## B11 TiAu in P4/nmm
r²SCAN results
bulk elastic modulus: 156 GPa

## Cu2AlBS4 in I-4
HSE results
volume: 16 Å³ per atom

## Sr2ThLi2S5 in C2/m
r2SCAN+D4 results
remark: doubtful
orientationally averaged effective hole mass (harmonic average): 0.735 m₀

## Cu2ZnGeS3Te in Cm, +1.5% shear, axes [001] and [010]
r²SCAN results
theoretical energy gap: 0.4 eV

## Ca2MgAsSb in Cmc21
r²SCAN results
a-axis length: 4.407 Å
unit-cell parameter b: 16.54 Å
lattice parameter c: 7.670 Å
density ρ: 3.578 g/cm³
avg. NN distance rNN: 2.818 Å
smallest first-neighbour distance of antimony: 2.890 Å

## ZnO in F-43m, -2.4% uniaxial strain along [110], other dimensions held
r2SCAN+rVV10 results
theoretical energy gap: 1.1 eV
experiment: unstrained ZnO (zinc blende, F-43m): band gap = 3.27 eV

## Sn2GeSi in P-4m2, ε_biax = -1% in the (001) plane
revTPSS results
remark: doubtful: the gap is so narrow that the bands may be crossed or inverted
theoretical direct band gap: 0.074 eV

## NbMo4 in P-1
optB88-vdW results
electronic density of states near the Fermi level (within about 0.4 eV): 0.567 states/eV per atom